DFT results

compound, space group, theory, ΔHf [eV per atom]
tetragonal NaCuAgPS4, I-4, BEEF-vdW, -0.51